Calculated properties

1. Ti1 W7 (Im-3m), B interstitial: r2SCAN binding energy of one added B atom -1.49 eV, volume that one added B atom takes up 10.9 Å³, change of the cell's net moment with one B atom added 0.00 μB
2. Zr6C3O2 (C2/m), interstitial B: r2SCAN binding energy of one added B atom 0.81 eV, volume that one added B atom takes up 5.1 Å³, change of the cell's net moment with one B atom added 0.00 μB
3. N6 Ta3 Y1 (P21/m), B interstitial: r2SCAN (remark: may include the filling of a band) binding energy of one added B atom 0.53 eV
4. Mg1 O6 Ru2 (P42/mnm), B interstitial: r2SCAN (remark: may include the filling of a band) binding energy of one added B atom 4.16 eV
5. Pt8 Re2 Rh1 (C2/m), B interstitial: r2SCAN binding energy of one added B atom 0.30 eV, volume that one added B atom takes up 8.9 Å³, change of the cell's net moment with one B atom added 0.00 μB
6. Al1 N3 Zr4 (P63/mmc), B interstitial: r2SCAN binding energy of one added B atom -0.15 eV, volume that one added B atom takes up -3.5 Å³, change of the cell's net moment with one B atom added 0.00 μB
7. N5 Zr4 (C2/m), B interstitial: r2SCAN binding energy of one added B atom -1.95 eV, volume that one added B atom takes up 1.9 Å³, change of the cell's net moment with one B atom added 0.00 μB
8. Hf4 N5 Ti1 (R-3m), B interstitial: r2SCAN (remark: with one N atom pushed out of its site) binding energy of one added B atom -2.91 eV, volume that one added B atom takes up 12.9 Å³
9. Mn4Si7 (P-4c2), interstitial B: PBEsol (remark: may include the filling of a band) binding energy of one added B atom -2.91 eV
10. N1 Zr4 (Cmce), B interstitial: r2SCAN binding energy of one added B atom 0.76 eV, volume that one added B atom takes up 7.4 Å³, change of the cell's net moment with one B atom added 0.00 μB
11. N1 Ti1 Zr1 (Pmmn), B interstitial: r2SCAN binding energy of one added B atom 1.10 eV, volume that one added B atom takes up 5.7 Å³, change of the cell's net moment with one B atom added 0.00 μB
12. Au2 Pd5 Ta1 (I4/mmm), B interstitial: r2SCAN binding energy of one added B atom -0.40 eV, volume that one added B atom takes up 11.0 Å³, change of the cell's net moment with one B atom added 0.00 μB
13. Sb5 Sc6 Te1 (C2/m), B interstitial: r²SCAN+rVV10 binding energy of one added B atom -2.53 eV, volume that one added B atom takes up 4.4 Å³, change of the cell's net moment with one B atom added 0.00 μB
14. Al4 C4 Hf1 (P-3m1), B interstitial: r2SCAN binding energy of one added B atom 0.13 eV, volume that one added B atom takes up 1.2 Å³, change of the cell's net moment with one B atom added 0.00 μB
15. Co1 Ni7 Si8 (P-1), B interstitial: r2SCAN (remark: sensitive to the k-mesh) binding energy of one added B atom -1.73 eV
16. Ruddlesden-Popper Ba2ZrO4 (I4/mmm), B interstitial: r2SCAN (remark: with one O atom pushed out of its site) binding energy of one added B atom -3.11 eV, volume that one added B atom takes up 18.1 Å³
17. Mo4 N3 (Imm2), B interstitial: r2SCAN binding energy of one added B atom -1.16 eV, volume that one added B atom takes up 7.7 Å³, change of the cell's net moment with one B atom added 0.00 μB
18. N6 Nb5 (P63/mcm), B interstitial: r2SCAN binding energy of one added B atom -1.72 eV, volume that one added B atom takes up 3.5 Å³, change of the cell's net moment with one B atom added 0.00 μB
19. Mg2 Si1 (Pnma), B interstitial: r2SCAN binding energy of one added B atom -1.39 eV, volume that one added B atom takes up 6.6 Å³, change of the cell's net moment with one B atom added 0.00 μB
20. Ba2Y2O5 (C2/m), interstitial B: r2SCAN (remark: may include the filling of a band) binding energy of one added B atom -3.02 eV
21. Co (Fm-3m), interstitial B: r2SCAN binding energy of one added B atom -1.36 eV, volume that one added B atom takes up 5.4 Å³, change of the cell's net moment with one B atom added -2.08 μB
22. C3 N6 Sc2 (R-3c), B interstitial: r2SCAN (remark: with the framework broken) binding energy of one added B atom -2.63 eV
23. Cd3 In6 Mg2 (P-1), B interstitial: r2SCAN (remark: sensitive to the k-mesh) binding energy of one added B atom -1.58 eV
24. C7 Y4 (P21/c), B interstitial: r2SCAN (remark: may include the filling of a band) binding energy of one added B atom -1.31 eV